Relaxed structures from a DFT study of Fe on Al's site at the Sb core of the 30° Shockley partial in AlSb (F-43m)

They can include metastable forms and reference structures, such as a clean host or a free molecule. Learned potentials proposed many of the starting structures, and made any amorphous part.

The defect in the dipole's cell (Al287FeSb288, charge -2, net moment 3 μB), relaxed in r2SCAN:
576
Lattice="23.3494 -21.4254 1.0394 22.1577 21.4254 -0.9375 0 0 17.4789" pbc="T T T"
Sb 13.612 10.24 -0.394
Al 16.153 11.124 -0.258
Al 31.3 11.147 -0.328
Sb 18.735 6.68 -0.211
Sb 26.315 6.668 -0.177
Al 21.262 7.561 -0.175
Al 28.829 7.558 -0.235
Sb 21.235 10.236 -0.185
Sb 28.796 10.228 -0.237
Al 23.761 11.125 -0.178
Sb 16.181 13.807 -0.229
Al 26.288 14.694 -0.162
Al 26.389 3.996 -0.119
Sb 23.765 13.799 -0.133
Al 18.72 14.693 -0.149
Sb 18.783 17.369 -0.054
Sb 26.319 17.365 -0.064
Al 21.321 18.276 -0.022
Al 14.142 -3.177 0.252
Al 29.268 -3.124 0.253
Sb 31.913 -7.571 0.428
Sb 11.714 -4.248 0.446
Sb 34.463 -3.913 0.42
Al 11.693 -6.871 0.462
Al 34.444 -6.619 0.529
Sb 9.142 -7.628 0.65
Al 6.675 -3.142 0.816
Al 37.024 -3.067 0.916
Sb 44.856 -0.468 1.182
Al 4.401 0.424 1.18
Al 42.372 0.45 1.241
Sb 6.894 -0.508 1.297
Sb 37.191 -0.405 1.373
Sb 4.648 3.104 1.377
Al 7.243 3.897 1.545
Al 37.578 4.082 1.621
Sb 7.266 6.609 1.564
Sb 37.62 6.744 1.656
Al 9.799 7.525 1.722
Sb 12.444 3.062 1.849
Sb 35.071 3.259 1.812
Al 32.588 7.621 1.806
Sb 32.573 10.278 1.831
Al 12.344 11.162 1.766
Sb 14.916 6.674 1.87
Sb 30.096 6.677 1.942
Sb 17.432 10.242 1.939
Sb 10.475 -0.669 1.994
Al 14.966 3.992 1.951
Al 30.159 4.002 2.006
Sb 22.534 6.672 2.018
Al 17.449 7.563 1.961
Al 25.054 7.559 2.009
Sb 25.021 10.231 2.002
Al 19.964 11.125 1.997
Al 27.54 11.12 1.958
Sb 19.976 13.802 2.039
Sb 27.537 13.788 2.001
Sb 32.738 -0.455 2.121
Sb 20.087 3.114 2.061
Sb 27.654 3.104 2.071
Al 22.604 3.998 2.078
Al 22.505 14.694 2.059
Al 25.068 18.278 2.137
Sb 17.783 -0.458 2.227
Sb 25.302 -0.464 2.216
Al 12.868 0.423 2.188
Al 20.271 0.444 2.211
Al 27.811 0.431 2.181
Sb 22.546 17.367 2.155
Sb 20.397 -18.297 2.406
Al 22.924 -17.397 2.38
Al 22.993 -6.693 2.445
Sb 15.399 -4.047 2.441
Sb 22.93 -4.019 2.365
Al 17.891 -3.131 2.367
Al 25.451 -3.136 2.377
Sb 22.995 -14.719 2.453
Al 17.976 -13.806 2.507
Al 25.528 -13.833 2.475
Sb 25.55 -11.154 2.492
Sb 17.979 -11.136 2.526
Al 20.497 -10.251 2.482
Sb 20.473 -7.578 2.454
Sb 28.076 -7.598 2.508
Al 15.436 -6.716 2.514
Sb 30.563 -4.018 2.482
Al 33.088 -3.08 2.535
Al 12.95 -10.315 2.647
Al 28.088 -10.28 2.553
Sb 12.949 -7.668 2.649
Al 30.607 -6.697 2.587
Al 10.436 -3.29 2.578
Al 35.052 0.719 2.622
Sb 33.168 -11.197 2.7
Sb 35.715 -7.562 2.745
Al 7.894 -6.743 2.862
Sb 7.91 -4.089 2.949
Al 38.263 -6.705 2.986
Sb 38.32 -4.025 3.077
Al 40.883 -3.146 3.181
Sb 3.003 -0.467 3.256
Al 0.537 0.46 3.306
Sb 41.139 -0.476 3.414
Fe 8.508 0.168 3.512
Al 38.646 0.398 3.514
Sb 8.555 2.884 3.713
Sb 38.799 3.101 3.756
Sb 11.085 6.6 3.926
Al 36.369 7.619 3.863
Al 11.064 3.887 3.981
Al 33.869 4.183 4.009
Sb 33.831 6.822 3.999
Al 13.611 7.545 4.032
Sb 13.615 10.244 3.975
Al 31.315 11.143 4.041
Al 28.836 7.57 4.132
Sb 28.803 10.239 4.132
Al 16.152 11.133 4.113
Sb 16.173 13.818 4.146
Sb 16.274 3.114 4.171
Sb 31.427 3.107 4.179
Al 18.798 4.002 4.228
Al 26.387 3.996 4.25
Sb 18.733 6.678 4.159
Sb 26.323 6.671 4.192
Al 21.261 7.56 4.196
Sb 21.235 10.235 4.183
Al 23.76 11.126 4.19
Sb 23.766 13.8 4.231
Al 18.714 14.697 4.228
Al 26.287 14.699 4.196
Al 31.519 0.41 4.331
Sb 23.877 3.105 4.274
Sb 18.767 17.374 4.331
Sb 26.324 17.37 4.281
Sb 14.019 -0.478 4.432
Sb 21.532 -0.455 4.41
Sb 29.02 -0.465 4.411
Al 16.495 0.446 4.379
Al 24.036 0.433 4.393
Al 21.305 18.28 4.357
Al 21.659 -3.127 4.54
Sb 24.164 -18.292 4.56
Al 19.144 -17.401 4.608
Al 26.717 -17.404 4.587
Al 21.736 -13.827 4.645
Sb 24.261 -7.586 4.642
Al 19.209 -6.69 4.64
Sb 19.151 -4.018 4.564
Sb 26.732 -4.031 4.588
Al 14.121 -3.151 4.608
Al 29.256 -3.128 4.632
Sb 19.215 -14.721 4.678
Sb 26.789 -14.723 4.66
Sb 21.753 -11.149 4.667
Al 16.722 -10.251 4.722
Al 24.28 -10.263 4.672
Sb 16.699 -7.583 4.7
Al 26.791 -6.708 4.676
Al 29.343 -13.868 4.755
Sb 14.214 -11.152 4.824
Sb 29.368 -11.174 4.75
Sb 31.917 -7.57 4.796
Al 11.668 -6.759 4.818
Sb 11.65 -4.104 4.79
Sb 34.481 -3.913 4.785
Al 31.905 -10.269 4.861
Al 34.45 -6.62 4.895
Sb 9.15 -7.622 5.02
Al 6.666 -3.089 5.147
Al 35.111 0.719 5.238
Al 37.063 -3.102 5.267
Sb 6.714 -0.404 5.368
Al 4.257 0.481 5.428
Sb 44.805 -0.463 5.59
Sb 37.421 -0.475 5.726
Al 42.313 0.445 5.657
Sb 4.635 3.136 5.725
Al 7.251 3.923 5.817
Sb 7.261 6.628 5.901
Al 37.605 4.084 5.961
Sb 37.631 6.745 6.026
Sb 10.154 -0.548 6.09
Sb 35.115 3.236 6.137
Al 9.802 7.521 6.078
Al 12.343 11.163 6.136
Sb 12.434 3.055 6.21
Sb 14.911 6.67 6.241
Al 32.584 7.638 6.212
Sb 32.571 10.294 6.22
Al 14.953 3.985 6.326
Al 30.15 4.011 6.345
Sb 30.093 6.687 6.312
Al 17.444 7.56 6.33
Sb 17.432 10.239 6.306
Al 27.54 11.129 6.326
Sb 20.084 3.114 6.433
Sb 27.647 3.107 6.441
Al 22.603 3.997 6.449
Sb 22.535 6.672 6.387
Al 25.054 7.561 6.377
Sb 25.022 10.234 6.37
Al 19.965 11.124 6.366
Sb 19.983 13.8 6.405
Sb 27.532 13.799 6.365
Al 22.511 14.696 6.425
Sb 32.957 -0.395 6.474
Al 12.608 0.384 6.526
Sb 22.563 17.37 6.517
Al 25.088 18.283 6.49
Sb 17.749 -0.451 6.585
Sb 25.272 -0.467 6.608
Al 20.248 0.443 6.575
Al 27.77 0.433 6.582
Sb 22.925 -4.02 6.743
Al 17.87 -3.123 6.734
Sb 20.381 -18.3 6.781
Al 22.909 -17.395 6.753
Sb 22.991 -14.717 6.825
Al 25.525 -13.829 6.843
Sb 20.47 -7.576 6.831
Al 22.99 -6.694 6.82
Sb 15.372 -4.024 6.808
Sb 30.59 -3.996 6.846
Al 25.445 -3.138 6.752
Al 17.982 -13.801 6.877
Sb 17.981 -11.131 6.901
Sb 25.553 -11.149 6.861
Al 28.092 -10.272 6.919
Al 20.498 -10.249 6.856
Sb 28.087 -7.587 6.876
Al 15.424 -6.693 6.882
Al 10.348 -3.095 6.918
Al 33.121 -3.045 6.893
Al 12.939 -10.271 7.012
Sb 12.924 -7.612 6.999
Al 30.62 -6.682 6.954
Sb 33.17 -11.199 7.068
Sb 35.711 -7.561 7.119
Al 7.88 -6.705 7.212
Sb 7.878 -4.044 7.291
Al 38.258 -6.701 7.368
Sb 38.303 -4.018 7.476
Al 40.864 -3.137 7.566
Sb 3.055 -0.462 7.61
Al 8.148 0.366 7.609
Al 0.582 0.456 7.67
Sb 41.049 -0.46 7.841
Al 38.547 0.473 7.975
Sb 8.502 3.029 8.04
Sb 38.784 3.148 8.141
Al 36.366 7.622 8.229
Al 11.075 3.884 8.339
Sb 11.077 6.598 8.296
Sb 13.614 10.242 8.345
Al 33.869 4.061 8.352
Sb 33.857 6.732 8.357
Al 13.605 7.544 8.4
Al 31.3 11.181 8.405
Sb 16.264 3.11 8.54
Sb 31.393 3.134 8.537
Sb 18.73 6.677 8.529
Al 28.831 7.569 8.504
Sb 28.8 10.242 8.5
Al 16.155 11.126 8.482
Sb 16.183 13.809 8.512
Al 31.605 0.471 8.618
Sb 23.875 3.104 8.647
Al 18.787 4 8.597
Al 26.387 4 8.622
Sb 26.317 6.673 8.564
Al 21.258 7.559 8.566
Sb 21.235 10.235 8.554
Al 23.76 11.127 8.56
Sb 23.765 13.802 8.602
Al 18.723 14.695 8.593
Al 26.286 14.704 8.566
Sb 29.099 -0.455 8.745
Al 16.421 0.436 8.725
Sb 18.789 17.371 8.69
Sb 26.321 17.375 8.654
Al 21.328 18.278 8.723
Sb 13.923 -0.459 8.761
Sb 21.491 -0.455 8.788
Al 24 0.431 8.775
Sb 24.171 -18.292 8.922
Al 26.716 -17.391 8.944
Sb 19.127 -4.013 8.935
Al 21.64 -3.127 8.912
Al 19.146 -17.395 8.986
Sb 26.79 -14.714 9.029
Al 21.739 -13.826 9.018
Sb 21.759 -11.148 9.037
Al 24.285 -10.262 9.043
Sb 24.269 -7.585 9.01
Al 19.194 -6.686 9.011
Al 26.799 -6.703 9.044
Sb 26.744 -4.025 8.954
Al 14.076 -3.124 8.972
Al 29.27 -3.123 8.994
Sb 19.217 -14.717 9.05
Al 29.345 -13.864 9.107
Sb 29.369 -11.171 9.114
Al 16.711 -10.246 9.092
Sb 16.68 -7.575 9.071
Sb 11.591 -4.039 9.115
Sb 14.195 -11.134 9.19
Al 31.905 -10.27 9.226
Sb 31.915 -7.57 9.166
Al 11.646 -6.695 9.169
Sb 34.465 -3.913 9.16
Al 34.446 -6.619 9.268
Sb 9.136 -7.588 9.374
Al 6.673 -3.119 9.53
Al 37.027 -3.068 9.659
Sb 6.764 -0.447 9.778
Al 4.3 0.464 9.805
Sb 44.869 -0.467 9.956
Al 42.381 0.445 10.001
Sb 37.199 -0.408 10.122
Sb 4.619 3.131 10.088
Al 7.206 3.963 10.193
Sb 7.252 6.657 10.269
Al 37.582 4.08 10.361
Sb 37.625 6.742 10.394
Al 9.801 7.527 10.447
Al 32.589 7.638 10.542
Al 12.346 11.164 10.505
Sb 10.249 -0.574 10.639
Sb 12.431 3.049 10.583
Sb 35.074 3.259 10.552
Sb 14.91 6.673 10.61
Sb 32.568 10.299 10.563
Al 14.946 3.988 10.692
Al 30.161 4.009 10.745
Sb 30.099 6.686 10.679
Al 17.443 7.561 10.7
Al 25.049 7.559 10.749
Sb 17.433 10.242 10.679
Sb 25.019 10.232 10.74
Al 19.966 11.128 10.737
Al 27.537 11.128 10.695
Sb 27.531 13.796 10.734
Sb 20.072 3.11 10.802
Sb 27.656 3.107 10.809
Al 22.594 3.993 10.818
Sb 22.529 6.668 10.758
Sb 19.984 13.805 10.779
Al 22.515 14.7 10.798
Sb 32.743 -0.456 10.859
Al 20.19 0.437 10.947
Al 27.813 0.434 10.919
Sb 22.571 17.375 10.896
Al 25.101 18.285 10.87
Sb 25.305 -0.465 10.953
Sb 17.671 -0.447 10.959
Al 12.646 0.384 10.962
Sb 20.399 -18.299 11.148
Al 22.924 -17.397 11.12
Sb 22.93 -4.021 11.103
Al 17.84 -3.117 11.105
Al 25.451 -3.137 11.117
Sb 22.998 -14.719 11.195
Al 17.979 -13.805 11.248
Al 25.529 -13.83 11.216
Sb 25.553 -11.152 11.234
Al 20.5 -10.252 11.223
Sb 20.473 -7.579 11.192
Sb 28.078 -7.597 11.246
Al 22.994 -6.695 11.185
Sb 15.334 -4.008 11.173
Sb 30.566 -4.018 11.221
Sb 17.982 -11.135 11.263
Al 28.09 -10.279 11.287
Al 15.402 -6.679 11.252
Al 30.609 -6.698 11.326
Al 10.366 -3.1 11.329
Al 33.09 -3.08 11.275
Sb 33.171 -11.195 11.437
Al 12.923 -10.23 11.378
Sb 12.887 -7.558 11.37
Al 35.055 0.719 11.362
Sb 35.718 -7.561 11.486
Al 7.881 -6.72 11.588
Al 38.267 -6.704 11.727
Sb 7.898 -4.067 11.668
Sb 38.327 -4.024 11.82
Al 40.892 -3.146 11.925
Sb 3.104 -0.459 12.011
Al 8.201 0.405 11.959
Al 0.61 0.448 12.068
Sb 41.152 -0.477 12.173
Al 38.656 0.396 12.264
Sb 8.486 3.066 12.396
Sb 38.806 3.099 12.496
Al 36.364 7.632 12.586
Al 11.065 3.895 12.694
Al 33.869 4.187 12.745
Sb 11.077 6.606 12.668
Sb 33.83 6.826 12.732
Sb 13.615 10.243 12.716
Al 13.607 7.544 12.772
Al 31.312 11.154 12.775
Sb 16.254 3.105 12.911
Sb 31.428 3.109 12.916
Sb 18.725 6.671 12.899
Sb 26.322 6.671 12.93
Al 21.254 7.557 12.936
Al 28.835 7.573 12.869
Sb 21.234 10.233 12.923
Sb 28.801 10.244 12.869
Al 16.153 11.133 12.853
Al 23.76 11.126 12.93
Sb 16.179 13.819 12.886
Al 26.295 14.7 12.939
Sb 23.875 3.104 13.01
Al 18.783 3.994 12.97
Al 26.386 3.996 12.987
Sb 23.771 13.802 12.972
Al 18.721 14.699 12.968
Sb 26.341 17.374 13.031
Sb 21.517 -0.456 13.12
Sb 29.023 -0.465 13.147
Al 16.391 0.434 13.146
Al 24.025 0.431 13.119
Al 31.521 0.411 13.067
Sb 18.783 17.376 13.073
Al 21.326 18.281 13.099
Sb 13.875 -0.471 13.226
Sb 24.173 -18.296 13.298
Al 26.718 -17.401 13.321
Sb 19.135 -4.016 13.285
Sb 26.735 -4.036 13.325
Al 21.647 -3.128 13.27
Al 19.152 -17.404 13.351
Sb 19.221 -14.724 13.417
Sb 26.792 -14.722 13.404
Al 21.742 -13.831 13.388
Sb 21.758 -11.153 13.407
Al 24.284 -10.267 13.415
Sb 16.688 -7.577 13.42
Sb 24.265 -7.59 13.381
Al 19.201 -6.687 13.37
Al 26.795 -6.713 13.417
Al 14.078 -3.134 13.374
Al 29.257 -3.129 13.37
Al 29.34 -13.854 13.484
Sb 29.368 -11.164 13.488
Sb 14.204 -11.134 13.53
Al 16.717 -10.245 13.451
Sb 31.919 -7.569 13.536
Sb 34.481 -3.912 13.524
Al 31.907 -10.268 13.598
Al 11.628 -6.671 13.578
Al 34.451 -6.62 13.635
Sb 11.571 -3.991 13.558
Sb 9.135 -7.61 13.751
Al 6.707 -3.146 13.905
Al 37.063 -3.102 14.006
Al 35.106 0.722 13.976
Sb 6.922 -0.475 14.164
Al 4.425 0.444 14.193
Sb 44.862 -0.463 14.348
Al 42.353 0.443 14.406
Sb 37.415 -0.474 14.466
Sb 4.64 3.121 14.461
Al 7.208 3.98 14.57
Sb 7.255 6.666 14.644
Al 37.604 4.086 14.693
Sb 37.629 6.747 14.748
Al 9.803 7.531 14.822
Sb 35.114 3.239 14.874
Al 32.582 7.635 14.947
Al 12.345 11.166 14.876
Sb 12.397 3.042 14.961
Sb 14.901 6.657 14.984
Sb 30.091 6.685 15.048
Sb 17.43 10.234 15.046
Sb 32.568 10.291 14.952
Al 14.939 3.968 15.066
Al 30.149 4.009 15.081
Sb 22.533 6.669 15.125
Al 17.437 7.552 15.07
Al 25.053 7.556 15.115
Sb 25.018 10.228 15.11
Al 19.965 11.122 15.106
Al 27.536 11.117 15.068
Sb 19.988 13.8 15.146
Sb 27.524 13.784 15.113
Sb 32.955 -0.395 15.214
Sb 20.085 3.111 15.168
Sb 27.647 3.105 15.178
Al 22.604 3.995 15.186
Al 22.519 14.698 15.167
Al 25.113 18.285 15.243
Sb 17.77 -0.459 15.29
Sb 25.272 -0.469 15.332
Al 20.263 0.44 15.293
Al 27.769 0.431 15.314
Sb 22.581 17.374 15.262
Sb 20.395 -18.3 15.524
Al 22.926 -17.403 15.498
Sb 15.38 -4.043 15.532
Sb 22.924 -4.022 15.47
Al 17.876 -3.13 15.467
Al 25.444 -3.139 15.486
Al 12.658 0.405 15.467
Sb 22.999 -14.724 15.569
Al 17.982 -13.802 15.61
Al 25.534 -13.837 15.593
Sb 25.557 -11.156 15.606
Sb 17.98 -11.133 15.629
Al 20.498 -10.25 15.59
Sb 20.47 -7.578 15.559
Sb 28.088 -7.594 15.619
Al 15.427 -6.711 15.615
Al 22.989 -6.695 15.553
Sb 30.589 -3.997 15.585
Al 33.12 -3.046 15.632
Al 12.939 -10.287 15.73
Al 28.096 -10.281 15.667
Sb 12.926 -7.632 15.703
Al 30.62 -6.683 15.694
Sb 33.171 -11.193 15.809
Sb 35.712 -7.559 15.858
Al 10.386 -3.274 15.872
Al 7.88 -6.756 15.968
Al 38.259 -6.7 16.106
Sb 7.873 -4.103 16.073
Sb 38.304 -4.018 16.214
Al 40.864 -3.136 16.301
Sb 3.186 -0.464 16.387
Al 0.674 0.442 16.426
Sb 10.399 -0.676 16.519
Al 8.001 0.415 16.502
Sb 41.044 -0.457 16.567
Al 38.543 0.478 16.706
Sb 8.465 3.068 16.783
Sb 38.783 3.154 16.876
Sb 11.069 6.602 17.043
Al 36.368 7.606 16.957
Al 11.061 3.89 17.091
Al 33.866 4.058 17.09
Sb 33.854 6.728 17.093
Al 13.603 7.541 17.143
Sb 16.28 3.109 17.277
Sb 31.39 3.132 17.275
Al 18.8 4.005 17.334
Al 31.601 0.469 17.357
Sb 23.878 3.103 17.383
Sb 14.13 -0.497 17.531
Sb 21.512 -0.458 17.508
Sb 29.093 -0.456 17.482
Al 16.58 0.447 17.482
Al 24.015 0.43 17.505
Al 21.653 -3.129 17.644
Sb 24.191 -18.3 17.67
Al 19.147 -17.394 17.723
Al 26.74 -17.418 17.705
Sb 24.266 -7.584 17.747
Al 19.203 -6.694 17.743
Sb 19.144 -4.022 17.662
Sb 26.741 -4.025 17.691
Sb 19.214 -14.715 17.786
Sb 26.8 -14.736 17.778
Al 21.737 -13.825 17.755
Sb 21.756 -11.147 17.774
Al 16.715 -10.261 17.824
Al 24.283 -10.261 17.782
Sb 16.692 -7.592 17.798
Al 26.797 -6.704 17.783
Al 29.353 -13.883 17.879
Sb 14.201 -11.156 17.908
Sb 29.371 -11.185 17.868
Al 31.903 -10.27 17.97
